Simulation summary

the exchange reaction InF3(g) + Ga(CH3)3(g) → In(CH3)F2(g) + Ga(CH3)2F(g) was studied in ωB97X-D3(BJ), where its r_In–C (new bond in product 1) equals 2.11 Å, its Mayer's bond order for the new indium-carbon bond in the first-listed product equals 1.10, its Hirshfeld atomic charge of indium in product 1 equals 0.81 e, its d(Ga–F) of the new bond in the second product equals 1.78 Å, its Mayer bond order of the second product's new gallium–fluorine bond equals 0.93 and its charge on the gallium centre in the second product by Hirshfeld partitioning equals 0.59 e. the protolytic elimination of CH4 from In(CH3)2(OH) + H2O to form In(CH3)(OH)2 in the gas phase was studied in ωB97X-D3(BJ), where its length of the reacting In–C bond in the first reactant equals 2.14 Å, its Mayer bond order of the first reactant's reacting indium–carbon bond equals 1.04, its q_Hirshfeld(In) in the first reactant equals 0.65 e, its length of the reacting H–O bond in the second reactant equals 0.96 Å and its H–O Mayer bond order in the second reactant (reacting bond) equals 1.00.